1. the reaction Mo(NH)(CO)4* → Mo(CO)4* + NH* on Mo/N-terminated β-Mo2N(001): harmonic transition-state theory on r2SCAN+rVV10//rev-vdW-DF2 (remark: the same calculation in rev-vdW-DF2 missed its lab check on barriers; a bond is so stretched that an adsorbate may be little more than its pieces; a ligand is bound by another atom than usual) common logarithm of the rate constant of the back reaction in s⁻¹ per site, at 300 °C and unit coverages 6.7
2. the reaction Al(Me-amd)Cl2* → AlCl2* + Me-amd* on Al/Sc-terminated Al3Sc(111), Me-amd: N,N'-dimethylacetamidinate: harmonic transition-state theory on r2SCAN+rVV10//rev-vdW-DF2 (remark: the same calculation in rev-vdW-DF2 missed its lab check on barriers) common logarithm of the rate constant of the back reaction in s⁻¹ per site, at 300 °C and unit coverages 7.8, common logarithm of the reaction probability per molecule striking the surface from the gas at 300 °C 0.0
3. the reaction Mo((CH3)3CN)(N(CH3)2)2* → Mo((CH3)3CN)(N(CH3)2)* + N(CH3)2* on Mo(321): harmonic transition-state theory on optB88-vdW//rev-vdW-DF2 (remark: the same calculation in rev-vdW-DF2 missed its lab check on barriers; a ligand is bound by another atom than usual) common logarithm of the rate constant of the back reaction in s⁻¹ per site, at 300 °C and unit coverages -0.9
4. reaction RhH(CO)4* + O* → RhH(CO)3* + CO2* on the Rh(111) surface: harmonic transition-state theory on RPBE//rev-vdW-DF2 (remark: the barrier may be far too high, as the path may not begin at the reactant's lowest pose; only an estimate, as no saddle converged) common logarithm of the rate constant of the back reaction in s⁻¹ per site, at 300 °C and unit coverages -5.7
5. detachment of a ligand from Ru(acac)3* to form Ru(acac)2* and acac* on the (0001) facet of ruthenium, acac: acetylacetonate: harmonic transition-state theory on r2SCAN+rVV10//rev-vdW-DF2 (remark: the same calculation in rev-vdW-DF2 missed its lab check on barriers; DFT didn't follow the whole path) common logarithm of the rate constant of the back reaction in s⁻¹ per site, at 300 °C and unit coverages -7.3, common logarithm of the reaction probability per molecule striking the surface from the gas at 300 °C 0.0
6. Al(CH3)3(ads) + Ti(CH3)Cl3(ads) → Al(CH3)3Cl(ads) + Ti(CH3)Cl2(ads) on Al-terminated γ-TiAl(110): harmonic transition-state theory on RPBE//rev-vdW-DF2 (remark: may include the slab's own magnetism; close to its periodic image, so may depend on the cell's size; only an estimate, as no saddle converged; further bonds break past the saddle) common logarithm of the rate constant of the back reaction in s⁻¹ per site, at 300 °C and unit coverages -1.1
7. the reaction CuCl* + H* → Cu* + HCl* on Al-terminated θ-CuAl2(001): harmonic transition-state theory on RPBE//rev-vdW-DF2 (remark: the surface itself rearranges) common logarithm of the rate constant of the back reaction in s⁻¹ per site, at 300 °C and unit coverages 12.7
8. decomposition of adsorbed CHCCCHCHC to adsorbed CHCHCCCH and adsorbed atomic carbon on Ni/Si-terminated NiSi(111): harmonic transition-state theory on optB88-vdW//rev-vdW-DF2 (remark: the same calculation in rev-vdW-DF2 missed its lab check on barriers; the surface itself rearranges) common logarithm of the rate constant of the back reaction in s⁻¹ per site, at 300 °C and unit coverages 1.9
9. the reaction OH* → H* + O* on Si-terminated tetragonal MoSi2(112) precovered with 14.5 O per nm², 1.24 nm² cell: harmonic transition-state theory on r2SCAN+rVV10//rev-vdW-DF2 (remark: the same calculation in rev-vdW-DF2 missed its lab check on clean surfaces' barriers; the surface itself rearranges; the layer has a lower arrangement that the search missed; counts from the reactant's rearranged layer; the top may be too high, as its layer is in a higher form than the reactant's; may include a further rebuilding of the surface) common logarithm of the rate constant of the back reaction in s⁻¹ per site, at 300 °C and unit coverages 1.1
10. splitting of chemisorbed WOI into adsorbed WI and an oxygen adatom on Si-terminated WSi2(112) with the tetragonal structure: harmonic transition-state theory on RPBE//rev-vdW-DF2 (remark: the surface itself rearranges; the saddle has no imaginary mode on a rigid slab; the barrier may be too low, as DFT didn't follow the whole path) common logarithm of the rate constant of the back reaction in s⁻¹ per site, at 300 °C and unit coverages 2.8
11. surface step cyclo[CH(SiI3)CHCHCHCH]* → cyclo[CH(SiI2)CHCHCHCH]* + I* on the Si-terminated C54-TiSi2(111) surface: harmonic transition-state theory on RPBE//rev-vdW-DF2 (remark: the barrier may be too low, as DFT didn't follow the whole path) common logarithm of the rate constant of the back reaction in s⁻¹ per site, at 300 °C and unit coverages 0.2, common logarithm of the reaction probability per molecule striking the surface from the gas at 300 °C -16.1
12. reaction Al(iPr-amd)Cl2* → Al(iPr-amd)Cl* + Cl* on Al/Ni-terminated NiAl(110), iPr-amd: N,N'-diisopropylacetamidinate: harmonic transition-state theory on RPBE//rev-vdW-DF2 common logarithm of the rate constant of the back reaction in s⁻¹ per site, at 300 °C and unit coverages 7.4, common logarithm of the reaction probability per molecule striking the surface from the gas at 300 °C -15.8
13. SiHF* → SiF* + H* on the Si-terminated TaSi2(10-12) surface: harmonic transition-state theory on RPBE//rev-vdW-DF2 common logarithm of the rate constant of the back reaction in s⁻¹ per site, at 300 °C and unit coverages 11.0
14. decomposition of surface-bound SiH2OC(CH3)(CHC(CH3)(O)) to adsorbed acetylacetonate and adsorbed SiH2 on iridium (211), acac: acetylacetonate: harmonic transition-state theory on optB88-vdW//rev-vdW-DF2 (remark: the same calculation in rev-vdW-DF2 missed its lab check on barriers; the saddle has no imaginary mode on a rigid slab; the barrier may be too low, as DFT didn't follow the whole path) common logarithm of the rate constant of the back reaction in s⁻¹ per site, at 300 °C and unit coverages 5.4